r²SCAN predicts that the barium palladium tin antimonide BaPd₂SnSb [P2₁/m] has a net magnetization of 0.0 Bohr magnetons per atom. HSE predicts that Ca₃SbBO₃ [P6₃/mmc] has a net magnetization of 0.0 Bohr magnetons per atom. r²SCAN+rVV10 gives Nd₄GeS₃ [I4/mmm] (remark: 4f moments left out) a net magnetization of 0.0 Bohr magnetons per atom. r²SCAN+U predicts that Ca₈La₈Mn₇Fe₈GeO₄₈ [P1] has a net magnetization of 0.8 Bohr magnetons per atom. HSE gives the magnesium zinc sulfide MgZnS₂ [Pna2₁] a net magnetization of 0.0 Bohr magnetons per atom. r²SCAN+rVV10 gives Er4GeSe3 [I4/mmm] (remark: 4f moments left out) a net magnetization of 0.0 Bohr magnetons per atom. r²SCAN gives CaPt₂Al₂ intermetallic [P4/nmm] a net magnetization of 0.0 Bohr magnetons per atom. HSEsol gives wurtz-stannite Ag₂CdSiS₄ a net magnetization of 0.0 Bohr magnetons per atom.